| formula | space group | case | theory | result |
|---|---|---|---|---|
| InAl2P3 (indium aluminum phosphide) | Cmc2_1, no. 36 | ε_biax = -2.25% in the (001) plane | GGA-PBE | distance from Al to its farthest first-shell neighbor 2.390 Å; strain along the (001) plane normal 1.147 % |
| PtCu2Al intermetallic | C2/m, no. 12 | +1% axial strain in the [100] direction | GGA-PBE | distance from Al to its farthest first-shell neighbor 2.874 Å; mean transverse strain ε_trans -0.369 % |
| GaAlNP | Pmm2, no. 25 | - | GGA-PBEsol | distance from Al to its farthest first-shell neighbor 1.960 Å |
| Y2Al3BN6 | Cm | at 3 GPa | GGA-PBE | distance from Al to its farthest first-shell neighbor 2.007 Å; relative volume change -2.535 % |
| IrCo2Al intermetallic | Immm, no. 71 | -0.5% axial strain in the [100] direction | GGA-PBEsol | distance from Al to its farthest first-shell neighbor 2.489 Å; mean transverse strain ε_trans 0.172 % |
| Ag3Al5 intermetallic | Amm2, no. 38 | +1.5% axial strain in the [001] direction | GGA-PBEsol | distance from Al to its farthest first-shell neighbor 2.891 Å; mean transverse strain ε_trans -0.553 % |
| Al4PAs3 | Pmm2 | +1.5% biaxial strain in the (001) plane | r²SCAN | distance from Al to its farthest first-shell neighbor 2.477 Å; strain along the (001) plane normal -1.464 % |
| SrAl2HfO6 (strontium aluminum hafnium oxide) | Imm2, no. 44 | ε_biax = +2% in the (100) plane | GGA-PBE | distance from Al to its farthest first-shell neighbor 2.149 Å; strain along the (100) plane normal -1.124 % |